Simulation summary

Gd3N2S (space group P-3m1) / r²SCAN / formation energy: -1.95 eV/atom
KGdZnTe3 (space group Cmcm, No. 63) / r2SCAN+rVV10 / formation energy: -1.26 eV/atom